(-111)-oriented monoclinic HfO2 after surface hydroxylation (2.3 × 10¹⁴ terminal and 2.3 × 10¹⁴ bridging OH groups/cm²), surface Hf atom (bonded to 6 O, and to O of the adsorbate; 1.6 Å below the adsorbate-free surface's top heavy atom) beside intact adsorbed (3-aminopropyl)triethoxysilane, coverage 0.76 per nm²
functional: r2SCAN on r2SCAN+rVV10 geometries
remark: partly dissociated, with a bond stretched by over 18%; a bond of the surface opens
Bader charge of Hf (ground state): 2.67 e
Bader charge of Hf (with the core hole, counting its charge): 2.81 e